According to r²SCAN, V_O in amorphous In-Ga-O (In:Ga = 1:1 at. ratio) (independent structural model 5 with 180 atoms) (remark: a learned potential made the glass; not checked against measurements) has a mean energy over all O sites, relative to the most stable form found (charge +2, each only locally relaxed) of 1.76 eV and a standard deviation of the energy over all O sites (charge +2, each only locally relaxed) of 0.78 eV.

At the binary-encounter-Bethe (BEB) theory on Hartree-Fock orbitals with an ωB97M-V threshold level, gaseous CuCp(py) (name: (cyclopentadienyl)(pyridine)copper) (remark: not checked against measurements; its ionization threshold is unsure; Hartree-Fock's electronic state may differ from DFT's) shows an electron-impact ionization rate coefficient (Maxwellian electrons, kT = 2 eV) of 2.1e-15 m³/s, an electron-impact ionization rate coefficient (Maxwellian electrons, kT = 3 eV) of 9.7e-15 m³/s, an electron-impact ionization rate coefficient (Maxwellian electrons, kT = 5 eV) of 4.3e-14 m³/s and an electron-impact ionization rate coefficient (Maxwellian electrons, kT = 10 eV) of 1.9e-13 m³/s.

At the LAK + Boltzmann transport with a constant mean free path level, tetragonal HfNi4As2 (No. 136) (r2SCAN-relaxed structure) (remark: the same calculation in r2SCAN missed its lab check) shows an apparent carrier density from the size of the mean Hall coefficient at 295 K of 10.6 ×10²² cm⁻³ and a Hall mobility at 295 K per nm of mean free path of 0.485 cm²/(V s).

At the LDA on r2SCAN+rVV10 geometries level, Cr substituting for Al at the 180° domain wall on (10-10) in wurtzite AlN (zigzag inversion domain wall IDB*, defect charge 0, one defect in every 93 Å² of wall plane, wall held planar throughout its motion) (remark: not checked against measurements; one structure has almost no gap) shows a barrier for the wall to step through the defect (easier direction) of 2.665 eV, a barrier for the wall to step through the defect (harder direction) of 2.930 eV, a highest overall climb for the wall to pass the defect (easier direction) of 3.247 eV and a highest overall climb for the wall to pass the defect (harder direction) of 3.255 eV.

At the PBEsol level, the band of the symmetric C-H stretch of CH3 bonded to C (3 modes per cell) at the reacting site before the step O-H* + O-Hf(NEtMe)3* → (O)2Hf(NEtMe)2* + HNEtMe (earlier: Hf(NEtMe)4 binds at O-H and loses NEtMe as HNEtMe) on a-SiO2 surface at a coverage of 4.1 OH/nm² (cell area 1.5 nm²) (remark: not checked against measurements; one small patch, and a learned potential made the glass; rough, from few k-points) shows an infrared intensity (per cell, summed over both in-plane directions) of 150 km/mol.

At the PBEsol level, the anatase polymorph of TiO2 with 2 O-site vacancies and substitution of 4 Ti by Y per 8 formula units (most stable of the configurations tested, unstressed C2/c structure) (remark: not checked against measurements; the anatase cell is probably only metastable; the anatase cell is partly reconstructed) shows a lowest zone-center optical phonon (22-atom cell, no LO-TO splitting) of 48 cm-1 and a highest zone-center optical phonon (22-atom cell, no LO-TO splitting) of 896 cm-1.

At the r2SCAN+rVV10 level, one H2 molecule in amorphous Si3N4 (at one cell's bottleneck, in a ring of 5 Si and 5 N atoms, centred 1.87 Å from the nearest atom of the undisturbed glass, closest contact H to N 1.94 Å, at the transition state) (remark: a learned potential made the glass; for the intact gas, which may also react with the glass) shows a Bader charge of the molecule of -0.06 e, a bond length in the molecule of 0.740 Å, a largest displacement of an atom of the glass of 0.27 Å and a strain energy of the glass of 0.45 eV.

According to r²SCAN, an O-O dimer formed by self-trapped holes (peroxide, defect charge +2) in a-InGaZnO4 (charge +2, as a peroxide ion, with O bonded to Zn at 2.06 Å, Zn at 2.18 Å, In at 2.20 Å, and O bonded to Zn at 2.01 Å, In at 2.23 Å) (remark: a learned potential made the glass; the holes would rather be in the valence band) has a O-O bond length of 1.490 Å, a highest harmonic wavenumber of the defect's atoms, with the host held of 853 cm-1 and a mean Bader charge of that O of -0.70 e.